Calculated properties

Calculations on interstitial F in bixbyite In2O3 (Ia-3) (charge 0, spin 1/2, about C1 symmetry, nucleus: In with 5 O at 2.11 to 2.21 Å and 1 F at 2.12 Å, 3.16 Å from the atom with the most spin) with PBEsol on HSE06 geometries (remark: the isotropic part lacks core polarization) yield an isotropic ¹¹⁵In hyperfine coupling a of -7.22 MHz and an axial ¹¹⁵In hyperfine coupling b (A∥ = a + 2b) of -0.29 MHz. With PBEsol on HSE06 geometries, we obtain for W on In's site next to a vacancy of Ga in InGaZnO4 (P2/m) (Ga and Zn ordered in rows, charge +2, spin 1, on the In site with 6 O at a mean 2.19 Å, about C1 symmetry, nucleus: In with 6 O at 2.11 to 2.29 Å, 4.99 Å from the atom with the most spin) (remark: the isotropic part lacks core polarization) an isotropic ¹¹⁵In hyperfine coupling a of -8.34 MHz and an axial ¹¹⁵In hyperfine coupling b (A∥ = a + 2b) of 0.07 MHz.